First-principles data

According to PET-OMAD-S (machine-learned potential), Ta3Zn2N (space group P4132) has an enthalpy of formation of -0.56 eV per atom.

At the r²SCAN+SOC level, La₃Pt₃P₂(1 1 0) surface (space group Cmcm, No. 63) (film thickness 7.8 Å) shows an electron work function of 3.71 eV.